monoclinic Al3Ga2N6Sc in C2/m, #12; r2SCAN; mean atomic volume: 9 Å³/atom